Calculated properties

r²SCAN predicts that a (100)-oriented surface of Sr<sub>2</sub>TiSnO<sub>6</sub> in I4/m, #87 (slab thickness = 5.6 Å) has an ionization energy of 5.63 eV.